Calculated properties

Calculations on gaseous SeMe(SiH3) (name: methyl(silyl)selenium) with ωB97M-V without VV10//ωB97X-D3(BJ) (remark: not checked against measurements) yield an average static electronic dipole polarizability of 10.6 Å³. With HSE06, we obtain for self-localized holes in the peroxide configuration (q = +2) in an amorphous In-Zn-O network with 1 In to every 3 Zn (on atoms within a few Å of an O site at the top of the valence band, originally bonded to Zn at 1.98 Å, Zn at 1.98 Å, In at 2.07 Å, Zn at 2.14 Å) (remark: a learned potential made the glass; not checked against measurements, and a related check on crystals missed; one site in one model) a transition level (+2/0) below E_c of 1.31 eV and a transition level (+2/0) above E_v of 0.83 eV. Calculations on a Ga atom (bonded to 4 O; 3.85 Å from the defect) at an O vacancy (charge +2; the missing O was bonded to 1 Ga and 3 Zn; nearest metals Zn at 2.2 Å, Ga at 2.5 Å, Zn at 2.6 Å, Zn at 2.7 Å and Zn at 3.4 Å) in amorphous multicomponent oxide with In, Ga and Zn cations in a mole ratio of 1:3:6 with HSE06 on r2SCAN geometries (remark: such values missed their lab check; a learned potential made the glass) yield a ⁷¹Ga quadrupolar coupling constant C_Q of 11.8 MHz. Calculations on the reaction MoO2I2(g) + 2 SiH4(g) → Mo(s) + 2 SiO(g) + 4 H2(g) + 2 I(g) with optB88-vdW//rev-vdW-DF2 (remark: this method missed its lab check, putting depositions too far uphill) yield an electronic contribution to the reaction energy of 5.52 eV, a ΔG_rxn (200 °C, each gas at 1 bar) of 2.57 eV, a ΔG_rxn (300 °C, each gas at 1 bar) of 1.99 eV and a ΔG_rxn (400 °C, each gas at 1 bar) of 1.40 eV. With RPBE//rev-vdW-DF2, we obtain for CHCHO(a) → HCO(a) + CH(a) on the iridium (211) surface a barrier height from the adsorbed reactant to the transition state of 1.03 eV. Calculations on N on O's site next to a vacancy of Zn in InGaZnO4 (P2/m) (Ga and Zn ordered in rows, charge -2, spin 1/2, on the O site with 2 Ga and 2 Zn at a mean 2.03 Å, about Cs symmetry) with PBEsol on HSE06 geometries yield an integrated spin density summed over all Ga sites of -0.01 electrons, an integrated spin density summed over all In sites of 0.00 electrons, an integrated spin density summed over all N sites of 0.83 electrons, an integrated spin density summed over all O sites of 0.16 electrons and an integrated spin density summed over all Zn sites of 0.01 electrons. With ωB97X-D3(BJ), we obtain for gaseous AlMe2(OSiH3)⁻ (doublet, anion of: dimethyl(siloxo)aluminium) a ZPE correction of 2.708 eV. With transition-state theory on rev-vdW-DF2//r2SCAN+rVV10 (no better than guessing on published processes), we obtain for the initial uptake of bis(tert-butylimido)bis(dimethylamido)molybdenum after the inhibitor ethanol (100 Pa; a full layer wherever it stays) on bare Mo(110) versus amorphous Si3N4 with 4.3 NH2 and 4.3 NH per nm² (precursor at 10 Pa) (remark: this method missed its lab check on sticking probabilities; first steps on ideal surfaces, not a film's selectivity; one patch of a glass that a learned potential made; the limits are for a further step that takes 1 s or no time; the slab has a lower form; this approach missed its lab check on selectivity; uptake on Mo(110) is rough; uptake on Si3N4 is rough) a log10 uptake-rate ratio, Mo(110) over Si3N4, at 150 °C (lower bound) of -35.3, a log10 uptake-rate ratio, Mo(110) over Si3N4, at 250 °C (lower bound) of -29.0, a log10 uptake-rate ratio, Mo(110) over Si3N4, at 350 °C (lower bound) of -24.7, a maximum log10 ratio of uptake rates, Mo(110) over Si3N4, at 150 °C (upper bound) of -18.8, a maximum log10 ratio of uptake rates, Mo(110) over Si3N4, at 250 °C (upper bound) of -15.4 and a maximum log10 ratio of uptake rates, Mo(110) over Si3N4, at 350 °C (upper bound) of -13.1. Calculations on aqueous-phase germanium–oxygen bond cleavage by H3PO4 in germanium modeled as the GeH2(GeH3)–OH cluster (explicit solvation by 3 further H2O, 1 mol dm⁻³ etchant, by an associative mechanism) with r2SCAN-D4/SMD//B3LYP-D4 (remark: this method missed its lab check) yield a ΔG_RC relative to isolated reactants (T = 25 °C) of 14.1 kJ mol⁻¹, a free energy of TS1 (Ge–O formation with H transfer) relative to the isolated reactants at 25 °C of 43.9 kJ mol⁻¹, a Gibbs energy of the addition intermediate at 25 °C measured from the isolated reactants of 11.7 kJ mol⁻¹ and a Gibbs free energy of the product complex relative to the separated reactants at 25 °C of -3.8 kJ mol⁻¹. Calculations on H2O on Si-terminated NbSi2(10-12) with RPBE//rev-vdW-DF2 (remark: the same calculation in rev-vdW-DF2 missed its lab check) yield an E_ads (negative if bound) of -0.10 eV. Calculations on paired Zr and Si vacancies in dizirconium silicide (Zr2Si) (I4/mcm, no. 140) with r2SCAN (remark: this method missed its lab check on diffusion in compounds; its lowest form is 2 × Si vacancy plus Si on Zr's site; uses lower magnetic states in which it wasn't relaxed) yield an effective formation energy at 300 °C and exact stoichiometry of 5.75 eV. Calculations on an isolated neutral N–Na atom pair (lowest-energy electronic solution found, vs. two non-interacting atoms) with scalar-relativistic CCSD(T) (remark: not checked against measurements) yield an interaction energy at a separation of 0.3 Å of 845.9 eV, an interaction energy at a separation of 0.35 Å of 592.4 eV, an interaction energy at a separation of 0.4 Å of 421.0 eV, an interaction energy at a separation of 0.45 Å of 303.7 eV, an interaction energy at a separation of 0.5 Å of 222.2 eV and an interaction energy at a separation of 0.6 Å of 124.0 eV. With PBEsol, we obtain for the band of the O-H stretch of OH bonded to Hf (one mode per cell) on amorphous HfO2 with 6.7 OH per nm² (1.2 nm² cell) (remark: not checked against measurements; one small patch, and a learned potential made the glass; rough, from few k-points) a total in-plane IR intensity per cell (both components added) of 8.6 km/mol. With B2GP-PLYP-D3(BJ)//ωB97X-D3(BJ), we obtain for the gas-phase dissociative ionization e⁻ + Ir(SiH3)(CO) → Ir(SiH3) + CO⁺ + 2 e⁻ (remark: not checked against measurements; includes a large, rough spin-orbit shift) a reaction threshold energy from thermochemistry at 0 K of 16.84 eV. With HSE06 on r2SCAN+rVV10 geometries, we obtain for a free-standing (001) film of 7 cation layers cut from polar orthorhombic (Pca21) Hf0.5Zr0.5O2 (polar axis c, Hf and Zr in alternate planes, bare, faces named by its polarization as cut) (remark: not checked against measurements; the film left that phase as it relaxed, and what it became depends on the search; the k-mesh can miss a band edge) an ionization potential E_vac − E_VBM at the positively polarized surface of 8.17 eV, an ionization potential of the negatively polarized surface of 8.06 eV, an E_vac − E_CBM at the positive polar face of 2.95 eV, an EA (negative polar face) of 2.84 eV and a theoretical band gap (counting any surface states) of 5.22 eV. Calculations on CH3N(C)CH2CN(CH)CH3(a) → CH3N(C)CH2CNCH3(a) + CH(a) on the nickel (111) surface with harmonic transition-state theory on r2SCAN+rVV10//rev-vdW-DF2 (remark: the same calculation in rev-vdW-DF2 missed its lab check on barriers) yield a log10(k_f/s⁻¹) at 200 °C of 7.1, a log10(k_f/s⁻¹) at 300 °C of 8.1, a log10(k_f/s⁻¹) at 400 °C of 8.7 and a common logarithm of the rate constant of the back reaction in s⁻¹ per site, at 300 °C and unit coverages of 0.4.